First-principles data

| crystal | symmetry | functional | remark | formation energy referenced to the Cmmm phases of Na2GeBr4 and Na2GeCl4 [meV atom⁻¹] |
|---|---|---|---|---|
| Na2GeBrCl3 | Amm2 | PBEsol | doubtful: the cell and its end members may not have kept one structure | -5.713 |